bare monoclinic HfO2(001), C atom (bonded to 3 H and C; one of 2 alike) of intact adsorbed iPrOH, coverage 0.95 per nm² by r2SCAN on r2SCAN+rVV10 geometries (remark: the surface is metastable, as it has a lower form; at best metastable, as a reacted form is lower; a bond of the surface opens) → Bader charge on C in the ground state -0.02 e, QTAIM charge of C in the presence of the core hole, including the hole's charge -1.13 e, extra electrons in the adsorbate's Bader volumes with the core hole relative to the ground state (overestimate of charge transfer) 0.11, highest minus lowest initial-state C 1s core-level shift (CLS) among like atoms 0.10 eV
quartz (silicon(IV) oxide) (space group P3_221, trigonal), hafnium replacing silicon neighboring the copper interstitial (Hf_Si–Cu_i), most stable geometry for each charge state by HSE06 (remark: the supercell may bias an open shell's anisotropy; not checked against measurements) → thermodynamic transition level ε(+2/+1) relative to the valence band maximum at a hydrostatic volumetric strain of -1.5% 1.448 eV, thermodynamic transition level ε(+2/+1) relative to the valence band maximum at a hydrostatic volumetric strain of +1.5% 1.359 eV, ε(+2/+1) − E_VBM at -2% biaxial (001) strain 1.469 eV, ε(+2/+1) − E_VBM at +2% biaxial (001) strain 1.320 eV, (+2/+1) charge transition level above the VBM at -1% strain under uniaxial stress along [100], most favorable defect orientation 1.428 eV, (+2/+1) charge transition level above the VBM at +1% strain under uniaxial stress along [100], most favorable defect orientation 1.418 eV